Simulation summary

crystal & space group & system & theory & remark & local spin population from Voronoi analysis [electrons] & s-orbital spin population in the atom's PAW sphere [electrons] & PAW-sphere p spin population of the atom [electrons] & d-orbital spin population in the atom's PAW sphere [electrons] \\
\hline
monoclinic hafnium(IV) oxide & P2$_{1}$/c, monoclinic & Mg–C defect pair (MgHf–CO), charge 0, spin 1, on the O site with 3 Hf at a mean 2.08 Å, about C1 symmetry, nucleus: Hf with 6 O at 2.03 to 2.28 Å and 1 C at 2.47 Å, 2.47 Å from the atom with the most spin & HSE & the ground state is unsure & 0.086 & 0.003 & 0.005 & 0.059 \\
3C-SiC & F-43m & Pt on Si's site, 3C polytype, charge +1, spin 1/2, about C1 symmetry, nucleus: Si with 4 C at 1.88 Å, 3.1 Å from the atom with the most spin & HSE & - & 0.007 & -0.002 & -0.004 & 0.006 \\